First-principles data

compound, functional, Zr-H distance (new bond in the first product) [Å], Zr-H Mayer bond order (new bond in the first product), Hirshfeld charge on the Zr in the first product [e], Al-Cl distance (new bond in the second product) [Å], Al-Cl Mayer bond order (new bond in the second product), Hirshfeld charge on the Al in the second product [e]
metathesis reaction ZrH3Cl + AlH3 → ZrH4 + AlH2Cl in the gas phase, ωB97X-D3(BJ), 1.85, 0.96, 0.73, 2.10, 1.18, 0.52